Within r²SCAN, at 0 K, by one route, SrBiFeTiO6 (space group Pc) is found to have a spontaneous polarisation of 69.1 μC/cm².

LiMnF3 (space group P3c1) was studied in r²SCAN+U, at 0 K, by one route, where its spontaneous polarisation equals 56.5 μC/cm².

Within r²SCAN+U, at 0 K, by one route, NaMnF3 (space group Pnma) is found to have a spontaneous polarisation of 0 μC/cm².

Bi2Ge3Se6 (space group Cm) was studied in r²SCAN+D4, at 0 K, by one route, where its spontaneous polarisation equals 42.6 μC/cm².

Li3Cu3In6Sn2S14 (space group P1) was studied in r²SCAN+rVV10, at 0 K, by one route, where its spontaneous polarisation equals 40.3 μC/cm².

Within r²SCAN, at 0 K, by one route, RbBiF4 (space group Ama2) is found to have a spontaneous polarisation of 32.5 μC/cm².

Within r²SCAN, at 0 K, by one route, Cs5BiMo4O16 (space group C2/c) is found to have a spontaneous polarisation of 0 μC/cm².

FeSbO3 (space group Cmc21) was studied in r²SCAN+U, at 0 K, by one route, where its spontaneous polarisation equals 138.9 μC/cm².

Pb3HgTi4O12 (space group I4mm) was studied in r²SCAN, at 0 K, by one route, where its spontaneous polarisation equals 107.4 μC/cm².

Bi2MnTiO6 (space group P2_1) was studied in r²SCAN+U, at 0 K, by one route, where its spontaneous polarisation equals 98.5 μC/cm².

Within r²SCAN, at 0 K, by one route, alpha-SbO2 is found to have a spontaneous polarisation of 5.8 μC/cm².